Simulation summary

With DFT-PBEsol, we obtain for the (110) surface of FeCoNi (space group P4/mmm) (5.2 Å film) a density of states within about 0.2 eV of the Fermi energy of 1.206 states/eV per atom, a degree of spin polarisation around E_F of -69.09 % and a max. atomic spin moment m_s of 2.891 μ_B.
Calculations on a (110)-oriented C2 Hf4 N3 Zr1 surface (space group #107) (6.8 Å thick layer) with DFT-PBEsol yield a density of states within about 0.2 eV of the Fermi energy of 0.230 states/eV per atom.